First-principles data

Compound	Space group	Case	Theory	Shortest O-Al interatomic distance [Å]	Displacement of O from the ideal lattice site [Å]
cubic NiAl (nickel monoaluminide)	Pm-3m, No. 221	Cu-O complex (substitutional Cu and off-center substitutional O on two Ni sites), CsCl-type lattice, 108-site supercell, 4.39 Å apart on sites 4.96 Å apart, with 1 host neighbour(s) in common, O next to 4 Al and 1 Ni	DFT-r2SCAN	1.96	1.15